ZrTi2Sb in P4_2/mmc, no. 131 by r2SCAN meta-GGA → total magnetic moment per atom 0.0 Bohr magnetons per atom
Hf2Ti3BN4 in C2/m, no. 12 by r2SCAN meta-GGA → total magnetic moment per atom 0.0 Bohr magnetons per atom
Mn2Co3Si in P6_3/mmc, no. 194 by r2SCAN meta-GGA → total magnetic moment per atom 2.1 Bohr magnetons per atom
Ni4Ga3Ge in R3, no. 146 by r2SCAN meta-GGA → total magnetic moment per atom 0.0 Bohr magnetons per atom